At the HSE06 level, a pair made of an Y dopant on a Zr site and a Sc dopant on a Zr site in m-ZrO₂ (charge -1, spin 1/2, about C1 symmetry, nucleus: O with 2 Zr at 2.05 to 2.12 Å and 1 Sc at 2.08 Å, 2.8 Å from the atom with the most spin) (remark: this charge is never the stable one) shows a principal ¹⁷O hyperfine value (smallest in size) of -1.46 MHz, a principal ¹⁷O hyperfine value (middle in size) of -1.76 MHz, a principal ¹⁷O hyperfine value (largest in size) of -24.0 MHz and a core-polarization part of the isotropic ¹⁷O hyperfine coupling of 6.21 MHz.
According to PBEsol, BaTiO₃ in the perovskite structure with 1 Mg and 2 La substituting for Ti and Ba, respectively, per 8 f.u. (lowest-energy config. found, stress = 0, SG Cm, pseudocubic a ≤ b ≤ c) (remark: not checked against measurements; functionals disagree on whether it's polar; the cell is polar, so this may be a frozen ferroelectric's response; includes local shifts around the defects) has an ionic polarization from formal charges of 20.0 μC/cm².